crystal; symmetry; method; result
CsF6NiPd; C2, #5; r2SCAN+U; "electron effective mass for density of states calculations 11 m_0; effective conduction band density of states (300 K) 8.9e+20 cm^-3; separation between the lowest conduction band and the next one of the same spin 3.79 eV; separation between the spin-up and spin-down conduction band minima 0.50 eV; hole effective mass 19 m_0; density of states effective mass of holes 10 m_0"
Mn3Cr2Ti(PO4)6; P1; r2SCAN+U; "electron effective mass for density of states calculations 1.4 m_0; effective conduction band density of states (300 K) 4.1e+19 cm^-3; separation between the lowest conduction band and the next one of the same spin 0.44 eV; separation between the spin-up and spin-down conduction band minima 0.71 eV; density of states effective mass of holes 13 m_0; effective density of states at the valence band edge at 300 K 1.1e+21 cm^-3"
Cd2GeSe4; I-4; r2SCAN+rVV10; "electron effective mass for density of states calculations 0.15 m_0; effective conduction band density of states (300 K) 1.4e+18 cm^-3; energy separation between the two lowest conduction bands 1.41 eV; hole effective mass 0.72 m_0; density of states effective mass of holes 1.9 m_0; effective density of states at the valence band edge at 300 K 6.6e+19 cm^-3"
C17H11Cl2N3Zn; P-1, #2; r2SCAN+rVV10; "electron effective mass for density of states calculations 6.4 m_0; effective conduction band density of states (300 K) 4e+20 cm^-3; energy separation between the two lowest conduction bands 0.25 eV; hole effective mass 9.3 m_0; density of states effective mass of holes 6.4 m_0; effective density of states at the valence band edge at 300 K 4e+20 cm^-3"
Cs3F8K3Mg; R-3m, #166; r²SCAN; "electron effective mass for density of states calculations 0.72 m_0; effective conduction band density of states (300 K) 1.5e+19 cm^-3; energy separation between the two lowest conduction bands 1.56 eV; hole effective mass 5.0 m_0; density of states effective mass of holes 10 m_0; effective density of states at the valence band edge at 300 K 8.2e+20 cm^-3"
CuInS5Zn3; P1, #1; r²SCAN; "electron effective mass for density of states calculations 0.19 m_0; effective conduction band density of states (300 K) 2.1e+18 cm^-3; energy separation between the two lowest conduction bands 0.75 eV; hole effective mass 1.7 m_0; density of states effective mass of holes 2.0 m_0; effective density of states at the valence band edge at 300 K 7.1e+19 cm^-3"
scheelite-type HfO4Si; I4_1/a, #88; r²SCAN; "electron effective mass for density of states calculations 16 m_0; effective conduction band density of states (300 K) 1.6e+21 cm^-3; energy separation between the two lowest conduction bands 0.00 eV; hole effective mass 2.3 m_0; density of states effective mass of holes 6.0 m_0; effective density of states at the valence band edge at 300 K 3.7e+20 cm^-3"
AcAsCaTe; R3m, #160; r2SCAN+rVV10; "electron effective mass for density of states calculations 0.97 m_0; effective conduction band density of states (300 K) 2.4e+19 cm^-3; energy separation between the two lowest conduction bands 2.35 eV; hole effective mass 0.75 m_0; density of states effective mass of holes 1.4 m_0; effective density of states at the valence band edge at 300 K 4e+19 cm^-3"
HSeY; P-6m2, #187; r²SCAN; "electron effective mass for density of states calculations 0.30 m_0; effective conduction band density of states (300 K) 4.2e+18 cm^-3; energy separation between the two lowest conduction bands 1.74 eV; hole effective mass 0.26 m_0; density of states effective mass of holes 0.32 m_0; effective density of states at the valence band edge at 300 K 4.6e+18 cm^-3"
Cl3GdPr; C2/m, #12; r2SCAN+rVV10; "electron effective mass for density of states calculations 5.8 m_0; effective conduction band density of states (300 K) 3.5e+20 cm^-3; separation between the lowest conduction band and the next one of the same spin 0.16 eV; hole effective mass 4.4 m_0; density of states effective mass of holes 5.9 m_0; effective density of states at the valence band edge at 300 K 3.6e+20 cm^-3"
Cl8CrK2Tl; P2/m, #10; r2SCAN+U+rVV10; "electron effective mass for density of states calculations 1.1 m_0; effective conduction band density of states (300 K) 2.7e+19 cm^-3; separation between the lowest conduction band and the next one of the same spin 2.21 eV; separation between the spin-up and spin-down conduction band minima 0.25 eV; hole effective mass 4.8 m_0; density of states effective mass of holes 6.2 m_0"
AuIRb2; R-3m, #166; r2SCAN+rVV10; "electron effective mass for density of states calculations 1.2 m_0; effective conduction band density of states (300 K) 3.3e+19 cm^-3; energy separation between the two lowest conduction bands 1.14 eV; hole effective mass 4.3 m_0; density of states effective mass of holes 12 m_0; effective density of states at the valence band edge at 300 K 1.1e+21 cm^-3"